At the r²SCAN+rVV10 level, CaInGaBi (Pmmm) shows a V$_{zz}$ at the Ca nucleus of 0.70 ×10²¹ V/m², a Ca-site field-gradient asymmetry parameter of 0.24, a magnitude of e²qQ/h at the Ca site of 0.689 MHz, a highest ν$_{NQR}$(Ca) of 0.147 MHz, a V$_{zz}$ at the In nucleus of -5.36 ×10²¹ V/m² and an In-site field-gradient asymmetry parameter of 0.92.
According to DFT-HSE06, rhombohedral InGd$_{3}$O$_{6}$ (R-3) has a computed smallest direct gap of 5.20 eV.
At the DFT-r2SCAN level, Ca8Rh3Pt2 (Cmmm) shows a L* (CIELAB colour) of 78, a color coordinate a* of 0.00, a CIE b* of 10 and a CIELAB chroma C* of 10.
At the DFT-r2SCAN level, tetragonal AlInHf$_{2}$ (P4/mmm) shows a V$_{zz}$ at the Hf nucleus of 13.5 ×10²¹ V/m², a Hf-site field-gradient asymmetry parameter of 0.18, a magnitude of e²qQ/h at the Hf site of 1100 MHz, a highest ν$_{NQR}$(Hf) of 235 MHz, a V$_{zz}$ at the In nucleus of -13.2 ×10²¹ V/m² and an In-site field-gradient asymmetry parameter of 0.00.
According to r²SCAN+rVV10, monoclinic C$_{10}$H$_{13}$NO (P2$_{1}$) has a conduction-band density-of-states effective mass of 6.6 m₀, an effective density of states in the conduction band at 300 K of 4.3e+20 cm⁻³, an E$_{CB2}$ − E$_{CB1}$ of 0.00 eV, a hole effective mass of 13 m₀, a m$_{dh}$* of 13 m₀ and a VB effective density of states at 300 K of 1.2e+21 cm⁻³.
At the r²SCAN+rVV10 level, monoclinic InBrF$_{2}$ (C2/m) shows an In–F nearest-neighbor distance of 2.11 Å and an In–Br nearest-neighbor distance of 2.62 Å.
At the DFT-r2SCAN level, rhombohedral DyNaS$_{2}$ (R-3m) shows a Dy–S nearest-neighbor distance of 2.74 Å and a Na–S nearest-neighbor distance of 2.91 Å.
At the r²SCAN+rVV10 level, Cs3CuCd2Br9 (P-3m1) shows an average volume per atom of 31.3 Å^3/atom.
According to DFT-r2SCAN, orthorhombic CuPtY (Cmcm) has an Y 4d projected DOS at the Fermi level (states/eV per Y atom) of 0.60, a Pt 5d projected DOS at the Fermi level (states/eV per Pt atom) of 0.14 and a Cu 3d projected DOS at the Fermi level (states/eV per Cu atom) of 0.13.
At the DFT-r2SCAN level, tetragonal CdKRb$_{2}$H$_{5}$ (I4/mcm) shows a Cd–H nearest-neighbor distance of 1.82 Å, a Rb–H nearest-neighbor distance of 2.85 Å and a K–H nearest-neighbor distance of 3.00 Å.
At the r²SCAN shifted to the HSE06 gap + spin-orbit coupling level, monoclinic CaAsO$_{2}$I (P2$_{1}$/m) shows a refractive index at 589 nm in a direction 51° from the a axis of 2.08, a n(589 nm) at 37° from c of 2.15 and a b-axis refractive index at 589 nm of 2.20.
At the DFT-r2SCAN level, tetragonal PdRhSrAs$_{2}$ (I-4m2) shows a spectral reflectance R(λ) at 450 nm of 36 %, a spectral reflectance R(λ) at 550 nm of 47 %, a spectral reflectance R(λ) at 633 nm of 53 % and a spectral reflectance R(λ) at 650 nm of 55 %.
According to DFT-r2SCAN, tetragonal AlCrRh$_{2}$ (P4/mmm) has a ΔE$_{f}$ of -0.66 eV atom⁻¹.
According to DFT-r2SCAN, tetragonal Fe$_{2}$MoV$_{5}$ (I4/mmm) has a K$_{0}$ of 150 GPa.
According to DFT-r2SCAN, orthorhombic Ir$_{5}$Fe (Amm2) (remark: metallic, and in good metals electrons carry most of the heat) has a ratio of bulk to shear moduli (K/G) of 2.24, a longitudinal sound velocity of 5.11 km s⁻¹, a transverse elastic wave velocity v$_{t}$ of 2.70 km s⁻¹, an average elastic wave velocity v$_{m}$ of 3.02 km s⁻¹, a Debye temperature of 373 K and a lower limit of lattice thermal conductivity of 1.0 W/m-K.
At the DFT-r2SCAN level, Sc8Al2Sn (C2/m) shows a rigidity modulus of 39.3 GPa, an elastic modulus of 99.0 GPa, a Poisson's ratio σ of 0.26, a calculated density of 3.61 g/cm3, a bulk modulus of 68.3 GPa and a universal anisotropy of 2.6.